Relaxed structures from a DFT study of these cases:
- the reaction C5H9O2* + H* → tBuCOOH at a full inhibitor layer of pivalic acid (bound by tBuCOOH + NH2* → C5H9O2* + NH3; 3.4 per nm²) on amorphous Si3N4 with 4.3 NH2 and 4.3 NH per nm²
- the reaction C5H9O2* + H* → C4H10 + CO2* at a full inhibitor layer of pivalic acid (bound by tBuCOOH + NH2* → C5H9O2* + NH3; 3.4 per nm²) on amorphous Si3N4 with 4.3 NH2 and 4.3 NH per nm²

They can include metastable forms and reference structures, such as a clean host or a free molecule. Learned potentials proposed many of the starting structures, and made any amorphous part.

A slab (C15H46N42O6Si31), relaxed in r2SCAN+rVV10 with the first 39 atoms held:
140
Lattice="10.7284 0 0 0.5929 10.8538 0 0 0 30" pbc="T T F"
H 2.188 4.547 6
H 5.754 2.33 6.18
H 10.494 4.261 6.169
H 3.997 7.335 6.398
H 6.981 8.052 6.417
H 3.483 2.948 6.589
H 6.258 10.457 6.727
H 5.228 4.859 6.786
Si 1.007 4.577 6.898
H 1.956 8.568 7.009
H 10.335 1.802 7.178
N 3.734 6.919 7.282
Si 5.192 1.868 7.478
N 3.711 2.662 7.536
N 8.811 6.255 7.483
H 2.967 10.382 7.474
N 5.474 0.144 7.553
H 8.732 0.884 7.606
H 11.187 8.916 7.608
N 0.959 6.191 7.706
Si 7.428 7.49 7.714
N 8.138 0.096 7.828
Si 4.791 5.75 7.882
Si 2.231 7.385 7.867
N 10.335 8.554 8.019
N 1.193 3.546 8.275
Si 10.277 6.88 8.401
N 3.258 10.443 8.433
Si 10.619 2.415 8.501
N 6.178 6.616 8.522
Si 6.697 0.455 8.707
N 6.376 2.136 8.839
Si 2.889 3.427 8.774
Si 9.291 9.658 8.783
Si 8.696 4.95 8.914
N 7.897 8.588 8.904
N 9.094 3.269 8.985
N 3.942 4.813 9.137
N 2.371 7.853 9.543
Si 2.273 0.805 9.618
N 0.547 1.137 9.554
Si 3.472 9.264 9.641
Si 7.502 3.023 9.829
N 9.79 5.969 9.799
N 7.261 4.729 9.872
N 3.078 2.28 10.017
N 4.975 8.643 10.034
Si 6.623 8.933 10.006
Si 6.405 6.171 10.195
N 7.1 10.531 10.342
N 9.649 10.522 10.312
Si 3.926 5.087 10.837
N 3.446 10.572 10.805
Si 10.537 0.266 10.893
N 7.039 7.579 11.021
Si 1.959 7.061 11.112
N 5.014 6.288 11.238
N 2.312 5.338 11.325
N 7.786 2.439 11.432
Si 9.999 5.716 11.495
Si 8.426 10.365 11.502
N 4.654 3.795 11.643
Si 4.684 7.936 11.633
N 0.977 9.676 11.589
Si 3.662 2.45 11.65
N 10.536 4.075 11.748
N 11.106 7.042 11.763
N 3.035 8.012 12.113
N 4.77 1.262 12.216
Si 8.19 7.411 12.16
N 10.515 1.339 12.27
Si 9.468 2.755 12.303
Si 4.413 10.697 12.259
Si 1.419 4.229 12.363
Si 10.675 8.572 12.435
N 8.97 8.873 12.36
Si 6.485 1.758 12.505
H 5.013 4.084 12.547
N 2.226 2.704 12.621
N 8.712 5.949 12.57
N 5.304 9.24 12.637
Si 2.161 9.372 12.821
N 7.411 0.391 12.898
Si 1.297 1.363 13.233
N 2.978 10.818 13.301
H 5.366 9.095 13.641
H 7.847 10.715 13.742
O 6.291 2.844 13.775
N 9.183 3.081 13.94
O 1.164 4.824 13.906
N 0.891 8.826 13.866
H 8.732 3.966 14.125
H 8.834 2.345 14.534
O 2.71 6.332 14.511
H 4.914 4.903 14.592
H 1.064 8.108 14.552
O 0.735 1.485 14.794
C 1.709 5.702 14.755
H 9.766 5.878 14.948
C 6.1 2.406 15.046
H 7.277 4.929 15.173
O 6.163 1.234 15.332
H 3.783 3.735 15.306
C 4.653 4.363 15.503
H 10.254 7.446 15.608
C 10.241 6.371 15.796
C 1.51 1.421 15.897
O 2.68 1.716 15.887
H 10.916 3.77 15.947
C 5.829 3.534 16.025
C 7.066 4.438 16.126
C 0.918 5.803 16.062
H 1.159 9.806 16.094
H 9.536 0.7 16.201
H 4.381 5.112 16.249
H 7.952 3.886 16.447
C 0.764 4.393 16.632
H 1.889 7.663 16.635
H 9.626 6.208 16.685
H 1.737 3.932 16.803
H 6.869 5.216 16.867
H 2.658 9.956 17.036
C 1.593 10.195 17.015
C 0.777 0.86 17.11
C 10.002 1.138 17.084
H 9.786 2.207 17.097
C 1.677 6.68 17.05
H 4.622 2.292 17.321
H 2.629 6.226 17.328
C 5.5 2.932 17.389
H 10.966 4.454 17.589
H 6.333 2.336 17.765
H 1.109 9.709 17.865
H 9.541 0.691 17.967
H 1.08 6.81 17.956
H 5.299 3.738 18.099
H 2.488 1.188 18.401
C 1.415 1.38 18.397
H 1.26 2.452 18.52
H 0.966 0.872 19.252

A slab (C16H46N42O8Si31), relaxed in r2SCAN+rVV10 with the first 39 atoms held:
143
Lattice="10.7284 0 0 0.5929 10.8538 0 0 0 30" pbc="T T F"
H 2.188 4.547 6
H 5.754 2.33 6.18
H 10.494 4.261 6.169
H 3.997 7.335 6.398
H 6.981 8.052 6.417
H 3.483 2.948 6.589
H 6.258 10.457 6.727
H 5.228 4.859 6.786
Si 1.007 4.577 6.898
H 1.956 8.568 7.009
H 10.335 1.802 7.178
N 3.734 6.919 7.282
Si 5.192 1.868 7.478
N 3.711 2.662 7.536
N 8.811 6.255 7.483
H 2.967 10.382 7.474
N 5.474 0.144 7.553
H 8.732 0.884 7.606
H 11.187 8.916 7.608
N 0.959 6.191 7.706
Si 7.428 7.49 7.714
N 8.138 0.096 7.828
Si 4.791 5.75 7.882
Si 2.231 7.385 7.867
N 10.335 8.554 8.019
N 1.193 3.546 8.275
Si 10.277 6.88 8.401
N 3.258 10.443 8.433
Si 10.619 2.415 8.501
N 6.178 6.616 8.522
Si 6.697 0.455 8.707
N 6.376 2.136 8.839
Si 2.889 3.427 8.774
Si 9.291 9.658 8.783
Si 8.696 4.95 8.914
N 7.897 8.588 8.904
N 9.094 3.269 8.985
N 3.942 4.813 9.137
N 2.371 7.853 9.543
N 0.563 1.124 9.507
Si 2.282 0.807 9.603
Si 3.48 9.265 9.641
Si 7.489 3.039 9.841
N 9.786 5.972 9.797
N 7.269 4.745 9.888
N 3.083 2.281 10.01
N 4.983 8.649 10.024
Si 6.64 8.919 10.04
Si 6.412 6.202 10.217
N 7.116 10.534 10.336
N 9.66 10.536 10.273
Si 10.559 0.233 10.828
Si 3.922 5.101 10.832
N 3.426 10.58 10.806
Si 1.966 7.085 11.123
N 7.028 7.584 11.102
N 4.996 6.302 11.234
N 2.305 5.351 11.319
N 7.772 2.5 11.492
Si 10.021 5.753 11.46
Si 8.459 10.312 11.469
Si 3.67 2.472 11.631
N 4.664 3.815 11.647
Si 4.698 7.959 11.638
N 0.978 9.657 11.56
N 10.502 4.11 11.816
N 0.385 7.041 11.777
N 10.531 1.351 12.143
N 3.036 8.033 12.131
N 4.759 1.278 12.194
Si 9.463 2.716 12.248
N 8.977 8.838 12.266
Si 4.372 10.729 12.263
Si 1.427 4.261 12.373
Si 10.644 8.579 12.414
Si 6.479 1.681 12.509
N 8.694 6.017 12.538
Si 7.931 7.526 12.523
N 2.234 2.735 12.596
H 4.972 4.122 12.565
N 5.271 9.303 12.603
Si 2.132 9.395 12.835
N 7.44 0.34 12.85
Si 1.243 1.422 13.164
N 2.322 0.031 13.308
H 8.778 5.508 13.409
H 5.503 9.168 13.577
H 8.015 10.693 13.726
N 0.84 8.88 13.845
O 6.325 2.612 13.919
O 1.174 4.847 13.925
N 9.23 2.787 13.981
O 7.046 7.628 13.958
H 8.321 3.012 14.363
O 2.937 6.118 14.477
O 0.567 1.876 14.603
H 0.867 8.336 14.691
C 1.885 5.609 14.777
H 5.25 4.634 14.858
O 5.64 0.765 15.001
C 5.803 1.963 15.001
C 10.042 2.268 14.968
H 3.763 3.709 15.088
C 7.556 8.187 15.096
H 4.741 7.823 15.186
O 8.702 8.559 15.154
H 10.202 6.789 15.348
H 5.069 9.557 15.516
C 4.671 4.06 15.582
H 9.96 5.042 15.56
C 5.158 8.538 15.899
C 10.434 5.931 15.98
O 9.714 2.205 16.128
C 5.46 2.882 16.148
H 7.38 3.936 16.117
C 1.213 5.719 16.145
H 6.325 6.06 16.124
H 1.171 3.529 16.322
C 6.602 8.209 16.28
H 4.381 4.739 16.383
H 1.69 7.838 16.459
H 3.688 1.753 16.713
C 6.768 3.348 16.802
H 4.544 8.49 16.801
C 1.442 4.403 16.911
C 6.66 6.788 16.859
C 1.842 6.866 16.932
H 7.121 10.219 16.902
H 9.995 6.118 16.963
H 2.917 6.718 17.035
H 7.37 2.507 17.144
C 4.614 2.115 17.163
H 2.478 4.306 17.229
H 7.671 6.529 17.177
C 7.122 9.209 17.311
H 5.158 1.257 17.559
H 8.139 8.966 17.619
H 6.528 3.981 17.659
H 5.999 6.727 17.727
H 0.812 4.405 17.804
H 1.398 6.907 17.929
H 4.361 2.776 17.993
H 6.472 9.188 18.188
